First-principles data

At the HSE06+D3 level, hafnium dibromide (P63/mmc, No. 194) shows a V/N of 22.9 Å³/atom. At the r2SCAN+U level, Ca2FeMo3O12 (C2/c, No. 15) shows an incompressibility of 92 GPa. According to r2SCAN with the coupling to phonons, Ti4SiC3 (R-3m, No. 166) has a Sommerfeld constant γ from r2SCAN of 5.51 mJ/(mol K²). At the DFT-r2SCAN level, LiCuSe (F-43m, No. 216) shows an enthalpy of formation of -0.74 eV atom⁻¹. According to phonons at Γ and the response to a field (r2SCAN), AgZnGaS3 (Cm, No. 8) has a static dielectric constant used in AMSET of 9.0 and an effective polar phonon frequency in energy units of 38 meV. At the r2SCAN+rVV10 level, NaMgBr3 (R-3, No. 148) shows a total magnetic moment per atom of 0.00 μB/atom. At the r2SCAN+U level, TaMoO4 (Cmmm, No. 65) shows an incompressibility of 228 GPa. According to DFT-r2SCAN, Nb3Ga2 (P4/mbm, No. 127) (spin-orbit: if heavy) has a minimum over directions of the phonon-limited resistivity ρ at 300 K (r2SCAN, with SOC correction if any) of 12.08 micro-ohm cm, a ratio of worst-direction to best-direction resistivity in r2SCAN, after any SOC correction of 2.14, a phonon contribution to the resistivity at 77 K from Ziman's formula with the r2SCAN functional and any spin-orbit coupling (SOC) correction of 2.54 micro-ohm cm, a temperature coefficient of the phonon-limited resistivity at 300 K (r2SCAN, with any spin-orbit correction) of 0.371 % per K, a τ_Drude (300 K, r2SCAN, SOC-corrected where applicable) of 18.8 fs and an intraband plasma energy at the r2SCAN level of 3.72 eV. At the DFT-r2SCAN level, FeCo14Ge (P4/mmm, No. 123) shows an incompressibility of 195 GPa. According to DFT-r2SCAN, Ba3Ni2 (P-6m2) has a crystal density of 4.56 g/cm3, a cohesive energy (E_coh) of 3.05 eV atom⁻¹ and a N(EF) of 0.63 per eV per atom. At the phonons alone in r2SCAN, at 300 K level, TiV4B6 (Cmmm, No. 65) shows a r2SCAN electron mean free path at 300 K of 16.1 nm. At the DFT-HSE06 level, CuAuSiTe3 (Cc, No. 9) shows a computed lowest direct bandgap of 0.52 eV. At the DFT-r2SCAN level, Cs4Zn2PbSn (Pmmn, No. 59) (temperature: 300) shows a phonon thermal conductivity κph in the direction where it is highest, from the Boltzmann equation with r2SCAN at 300 K of 0.45 W m⁻¹ K⁻¹, an isotopically pure average lattice thermal conductivity at 300 K (r2SCAN, BTE) of 0.40 W m⁻¹ K⁻¹, a four-phonon (4ph) share of scattering among the phonons responsible for heat transport at 300 K from the Peierls–Boltzmann equation in r2SCAN of 17.0 %, a MFP below which phonons contribute 50% of κ_lat at 300 K (r²SCAN, BTE) of 6.9 nm, a lattice thermal conductivity along the a axis at 300 K from the Boltzmann transport equation with r2SCAN of 0.41 W m⁻¹ K⁻¹ and a lattice thermal cond. κ_latt ∥ b (T = 300 K, r2SCAN, Boltzmann eq.) of 0.45 W m⁻¹ K⁻¹. According to DFT-HSE06, BSb (F-43m) has a V/N of 17.8 Å³/atom. At the DFT-r2SCAN level, Li2PdH3 (Cmcm, No. 63) shows an enthalpy of formation of -0.40 eV atom⁻¹. At the HSE06, on the structure from r2SCAN+U, of the electrons alone, at long wavelengths level, CaCoTi2O6 (R3, No. 146) shows a linear birefringence of 0.181 and a refr. index of 2.148. At the PBE0 level, Lu2Zn5Hf5F36 (P-1, No. 2) shows a total magnetic moment per atom of 0.00 μB/atom. According to DFT-HSE06, hafnium dichloride (P63/mmc, No. 194) has a computed lowest direct bandgap of 2.29 eV. At the r2SCAN+rVV10, at 300 K with vibrations level, Zn3GeP2Se2 (P-4m2, No. 115) shows an equilibrium volume at 300 K (r2SCAN + phonons) of 21.19 Å³/atom. At the DFT-r2SCAN level, IrZnGa2 (P42/mnm, No. 136) shows an enthalpy of formation of -0.43 eV atom⁻¹. According to r2SCAN+rVV10, CsAuSiTe3 (P213, No. 198) has a total magnetic moment per atom of 0.00 μB/atom. According to r2SCAN's bands fitted to HSE06's (without spin-orbit coupling), Cs3RbAuCl3 (Pm-3m, No. 221) (temperature: 600, bands: hse06, doping: 21) has an Eg (HSE06) of the input bands (negative values indicate overlap) of 3.48 eV. At the DFT-HSE06 level, In8Te12S3 (C2/c, No. 15) shows a computed bandgap energy of 1.64 eV. At the DFT-r2SCAN level, Pt2Ga2Al (P-3m1, No. 164) shows a crystal density of 11.44 g/cm3, an E_hull (compound itself excluded from the hull) of 29 meV per atom, a cohesive energy (E_coh) of 4.92 eV atom⁻¹ and a N(EF) of 0.18 per eV per atom. At the r2SCAN+rVV10 level, Sc4Se3S2 (C2/m) shows an a-axis plasma frequency of 3.06 eV, a b-axis plasma frequency of 3.33 eV, an unscreened plasma frequency along c of 3.07 eV and a maximum plasma frequency over all directions of 3.49 eV. According to DFT-r2SCAN, CsCo2As2 (I4/mmm) has an enthalpy of formation of -0.37 eV atom⁻¹. At the DFT-r2SCAN level, ZnGaGeN3 (P21, No. 4) (temperature: 300) shows a phonon thermal conductivity κph in the direction where it is highest, from the Boltzmann equation with r2SCAN at 300 K of 85.45 W m⁻¹ K⁻¹, an isotopically pure average lattice thermal conductivity at 300 K (r2SCAN, BTE) of 86.35 W m⁻¹ K⁻¹, a four-phonon (4ph) share of scattering among the phonons responsible for heat transport at 300 K from the Peierls–Boltzmann equation in r2SCAN of 3.4 %, a MFP below which phonons contribute 50% of κ_lat at 300 K (r²SCAN, BTE) of 550.0 nm, a lattice thermal conductivity along the a axis at 300 K from the Boltzmann transport equation with r2SCAN of 75.63 W m⁻¹ K⁻¹ and a lattice thermal cond. κ_latt ∥ b (T = 300 K, r2SCAN, Boltzmann eq.) of 85.45 W m⁻¹ K⁻¹. At the r2SCAN+rVV10 level, the (110) surface of ThTe2S (Cmcm) shows a γ_surf of 0.24 J m⁻². At the DFT-PBEsol level, NiAlSi (F-43m, No. 216) shows a resistivity ρ at 300 K of 6.5 micro-ohm cm. According to r2SCAN+U, for one domain at 0 K, LiCr(TeO3)2 (P3, No. 143) has a magnitude of the longitudinal piezoelectric coefficient d33 along c of 11.6 pC/N. According to DFT-HSE06, Zn4SiO6 (P3, No. 143) has a computed lowest direct bandgap of 3.92 eV, a crystal density of 4.56 g/cm3 and an E_hull (compound itself excluded from the hull) of 39 meV per atom. According to DFT-r2SCAN, KAuO2 (Cmce) has a shear elastic modulus of 23 GPa and an E of 60 GPa.